Calculated properties

r²SCAN run on YCuSe2 [#62] finished: valence-band separation Ev1 − Ev2 = 0.00 eV
r²SCAN run on Pd3Pt5 [P4/mmm] finished: volume per atom = 15.1 Å3/atom
r²SCAN run on ScCuSi [#62] finished: calculated band gap Eg = 0.00 eV
r²SCAN run on YMgPd4Al2 [#166] finished: R(450 nm) = 44 %, R(550 nm) = 56 %, R(633 nm) = 76 %, R(650 nm) = 79 %
r²SCAN run on SrPtCuSb2 [#129] finished: occupation n_5d per Pt atom = 9.1, mean energy of the filled platinum 5d states measured from the Fermi level = -3.83 eV, occupation n_3d per Cu atom = 9.8, mean energy of the filled copper 3d states measured from the Fermi level = -2.99 eV, occupation n_5s per Sb atom = 1.7, mean energy of the filled antimony 5s states measured from the Fermi level = -9.76 eV
r2SCAN shifted to the HSE06 gap run on AgPuO(PO4) [C2/c] finished: RI (589 nm, ⊥ bc plane) = 1.80, index of refraction along b at a wavelength of 589 nm = 1.89, index of refraction for c-polarized light (589 nm) = 2.22
r²SCAN run on KCdPO4 [#63] finished: nearest-neighbour bond length d(P–O) = 1.53 Å, nearest-neighbour bond length d(Cd–O) = 2.19 Å, nearest-neighbour bond length d(K–O) = 2.59 Å
r2SCAN+U run on Na2CuZnF6 [#14] finished: nearest-neighbour bond length d(Cu–F) = 1.90 Å, nearest-neighbour bond length d(Zn–F) = 1.98 Å, nearest-neighbour bond length d(Na–F) = 2.27 Å
r²SCAN run on Ni3Pt [#63] finished: plasma frequency ωp = 5.31 eV, rms band velocity at the Fermi level = 3.49 ×10⁵ m/s, bulk resistivity × electron mean free path = 7.82 ×10⁻¹⁶ Ω m², smallest principal plasma frequency = 5.23 eV, largest principal plasma frequency = 5.39 eV, ρλ along the most favorable axis = 7.55 ×10⁻¹⁶ Ω m²
r2SCAN+rVV10 run on RbCdSnBr6 [#163] finished: principal EFG component Vzz at the Rb site = -1.43 ×10²¹ V/m², EFG asymmetry parameter η at the Rb site = 0.02, magnitude of the Rb quadrupole coupling constant = 4.61 MHz, maximum rubidium nuclear quadrupole resonance (NQR) frequency = 2.31 MHz, principal EFG component Vzz at the Cd site = -0.21 ×10²¹ V/m², EFG asymmetry parameter η at the Cd site = 0.03
r²SCAN run on Sr3MoN4 [C2/c] finished: stiffness matrix element C11 = 121 GPa, stiffness matrix element C12 = 51.8 GPa, stiffness matrix element C13 = 44.3 GPa, stiffness matrix element C22 = 131 GPa, stiffness matrix element C23 = 44.5 GPa, stiffness matrix element C33 = 134 GPa
r²SCAN run on YCu6O8 [Fm-3m] finished: plasma frequency ωp = 0.90 eV, rms band velocity at the Fermi level = 2.22 ×10⁵ m/s, bulk resistivity × electron mean free path = 146 ×10⁻¹⁶ Ω m², transport spin polarization Pt = -47 %
r²SCAN run on Pa2CHTe2 [#72] finished: D(EF) with spin-orbit interaction = 0.65 per eV per atom
r²SCAN run on FePdSi [#129] finished: unscreened plasma energy of the conduction electrons = 2.74 eV, lowest unscreened intraband plasma energy over electric-field directions = 2.38 eV, first (lowest) plasmon energy = 18.85 eV, LSPR quality factor −ε′/ε″ (λ = 633 nm) = 0.07, opaque-surface solar absorptance α_sol = 45 %, visible light transmission (VLT) through a 10 nm film = 30 %
r²SCAN run on CaPd4Ag [#216] finished: incompressibility = 120 GPa
r²SCAN run on Pd8AlSn2 [Immm] finished: ε2^inter(3 eV) = 8.8, ε2^inter(5 eV) = 5.6